Computed values

We ran r2SCAN+rVV10 on KBiTiS4 [Pmma] and found that its net magnetic moment μ is 0.00 μB per atom. We ran r2SCAN+rVV10 on CsYMnSe3 [Cmcm] and found that its net magnetic moment μ is 0.00 μB per atom. We ran r2SCAN+U+rVV10 on MnI$_2$ [No. 72] and found that its net magnetic moment μ is 0.00 μB per atom. We ran r2SCAN+rVV10 on Na$_3$BeCl$_5$ [No. 225] and found that its net magnetic moment μ is 0.00 μB per atom. When Th$_2$O$_3$I$_2$ [No. 164] is calculated with r2SCAN+rVV10, the net magnetic moment μ is 0.00 μB per atom. When Mn$_3$MoO$_6$ [No. 146] is calculated with r2SCAN+U (remark: the magnetic order is undecided), the net magnetic moment μ is 0.50 μB per atom. We ran DFT-PBE on ScRhSi [No. 62] and found that its net magnetic moment μ is 0.00 μB per atom. We ran DFT-PBEsol on Li$_4$Sn [No. 166] and found that its net magnetic moment μ is 0.00 μB per atom. When RbKPdSe6 [P42/m] is calculated with r2SCAN+rVV10, the net magnetic moment μ is 0.00 μB per atom. We ran DFT-r2SCAN on Ta$_3$MoB$_8$ [No. 69] and found that its net magnetic moment μ is 0.00 μB per atom. We ran DFT-r2SCAN on Sr2TiO4 [P21/m] and found that its net magnetic moment μ is 0.00 μB per atom. When GdMnGe [Pnma] is calculated with DFT-r2SCAN, the net magnetic moment μ is 0.00 μB per atom.